charge-compensated La/Gd co-doped polar orthorhombic HfO₂ (Pca2_1) with La on 3.12% and Gd on 3.12% of cation sites and vacancies on 1.56% of O sites, no applied stress, random alloy modelled by one Hf₃₀LaGdO₆₃ SQS, single-domain, axis convention: 1 the longest axis, 3 parallel to P on the fluorite-referenced branch / r²SCAN+rVV10 (remark: not checked against measurements) / elastic constant C44 93 GPa / elastic constant C55 90 GPa / elastic constant C66 125 GPa
amorphous SiO₂ surface bearing 4.1 OH groups per nm², inhibitor layer of (diethylamino)trimethylsilane (bound by SiMe3(NEt2) + H* → SiC3H9* + C4H11N), 1.45 nm² supercell / rev-vdW-DF2//r²SCAN+rVV10 (remark: r2SCAN+rVV10 missed its lab check on layers' densities and losses; one patch of a glass that a learned potential made; the slab has a lower form) / reaction energy per added molecule (from 0 to 0.7 per nm²) -1.02 eV / reaction energy per added molecule (from 0.7 to 1.4 per nm²) -1.04 eV / reaction energy per added molecule (from 1.4 to 2.1 per nm²) -0.77 eV / reaction energy per added molecule (from 2.1 to 2.8 per nm²) -0.58 eV / reaction energy per added molecule (from 2.8 to 3.4 per nm²) -0.28 eV
substitutional fluorine impurity (F_O) in amorphous In-Ga-Zn-O of composition In:Ga:Zn = 2:1:2, first shell of the O site before the defect is introduced: Ga at 1.80 Å, Zn at 1.96 Å, In at 2.10 Å / HSE06 (relaxed in HSE06) (remark: a learned potential made the glass; not checked against measurements; one site in one model) / transition level below conduction band (+1/-1) -0.74 eV
pristine tungsten (110) substrate, C atom (in C8H8O2Ru; bonded to H, 2 C and Ru; one of 4 alike) of reacted tricarbonyl(1,3-cyclohexadiene)ruthenium (split into C8H8O2Ru (on W) and CO (on W)), 0.88 nm⁻² coverage / RPBE ΔSCF on r²SCAN+rVV10 geometries (remark: not checked against measurements; other products may be lower) / core-level C 1s binding-energy shift (relative to C bonded to H, 2 C and Ru in gaseous Ru(chd)(CO)3, 1.43, 1.51 and 2.22 Å from its heavy neighbours, after adding the adsorbate-free surface's work function) -1.66 eV
clean Al-adatom-reconstructed AlN(0001)-2×2, reaction H2O(g) → OH* + H* (dissociative adsorption; OH goes to the Al rest atom and H to the Al adatom) at an adatom and the nearest rest atom (bare Al and bare Al), 1.00 nm² supercell / rev-vdW-DF2//r²SCAN+rVV10 (remark: r2SCAN+rVV10 missed its lab check on barriers) / activation barrier (from the adsorbed state) 0.28 eV / transition-state energy (relative to the separated reactants) -1.39 eV / reverse barrier 1.19 eV
clean (111) surface of copper, reaction C2H5S* → C2H5* + S* at a full inhibitor layer of ethanethiol (bound by EtSH → C2H5S* + ½ H2; 6.1 per nm²), 1.48 nm² supercell / r²SCAN+rVV10 (remark: a surface atom is also pulled from its site) / S-C distance at the transition state (a bond that the reaction breaks) 2.30 Å / lower bound on the transition state's imaginary frequency 279 cm-1
gas-phase reaction C6H5NH2 + cyclo[NHSiH2NHSiH2] → C6H5NHSiH2NHSiH2NH2, second reactant: a molecular model of a silazane ring of two Si; surface modeled: silicon nitride / ωB97X-D3(BJ) (remark: a structure keeps a stray imaginary mode) / activation entropy at 298 K and 1 bar (from separated reactants, singlet path) -179.0 J/(mol K) / zero-point contribution to the activation enthalpy (from separated reactants, singlet path) -1.6 kJ/mol
a Ge dangling bond (backed by three O) near the interface of GeO2 on Ge(001), 3.7 Å into the amorphous GeO2 from interface 2, total charge 0, reaction: Ge• + H2 → Ge-H + H / DFT (r2SCAN) (remark: one path at one site in one model; not checked against measurements) / forward barrier 1.21 eV / reverse barrier 0.12 eV / reaction energy (final less initial state) 1.09 eV
amorphous In-Zn oxide (In:Zn = 1:5), O atom (neighbours Zn at 1.97 Å (which has 4 O), Zn at 1.98 Å (5 O), Zn at 2.07 Å (4 O), In at 2.16 Å (5 O); 2.86 Å from the defect) at an O vacancy (charge +2; the missing O was bonded to 2 In and 2 Zn; nearest metals In at 1.8 Å, Zn at 2.2 Å, Zn at 2.5 Å, In at 2.9 Å and Zn at 3.2 Å) / HSE06 ΔSCF on r²SCAN geometries (remark: not checked against measurements; a learned potential made the glass; without the cell's charged background, about 0.2 eV higher per unit of positive charge) / core-level O 1s binding-energy shift (relative to its element's mean in the defect-free film) -0.21 eV
gas-phase dissociative electron attachment e⁻ + Ga(NHMe) → Ga⁻ + NHMe / B2GP-PLYP-D3(BJ)//ωB97X-D3(BJ) (remark: not checked against measurements; an atom's spin-orbit lowering may be too small) / thermochemical threshold energy at 0 K 3.22 eV
gas-phase abstraction Cu(acac)2 + OH → Cu(CH3C(O)CHC(CH2)O)(acac) + H2O, acac: acetylacetonate / transition-state theory with Eckart tunneling on ωB97M-V//ωB97X-D3(BJ) (remark: not checked against measurements) / log10 of the reaction probability per collision (100 °C, high-pressure limit) -3.3 / log10 of the reaction probability per collision (200 °C, high-pressure limit) -3.3 / log10 of the reaction probability per collision (300 °C, high-pressure limit) -3.4 / log10 of the reaction probability per collision (400 °C, high-pressure limit) -3.4
m-HfO₂, complex of O-site N and Hf-site Ba (NO–BaHf), charge +2, at a 3-fold site of O, C1 symmetry, atom: the defect's N, with 2 O, 2 Hf and 1 Ba as neighbours / DFT (r2SCAN) / single-atom (Einstein) wavenumber (stiffest axis, with all other atoms held) 920 cm-1 / single-atom (Einstein) wavenumber (middle axis, with all other atoms held) 688 cm-1 / single-atom (Einstein) wavenumber (softest axis, with all other atoms held) 331 cm-1